First-principles data

At the MS-PBEl level, FePdRhGe [F-43m] shows a volume of 13.8 Å^3/atom.
According to DFT-HSE06, trigonal Pb<sub>5</sub>CdS<sub>6</sub> [P-3m1] has a volume of 25.4 Å^3/atom.
According to DFT-PBEsol, tetragonal ordered CaSe<sub>0.8</sub>Te<sub>0.2</sub> [I4/m] has a volume of 26.5 Å^3/atom.
At the HSE12 level, hexagonal HfAuAl [P6<sub>3</sub>/mmc] shows a volume of 18.0 Å^3/atom.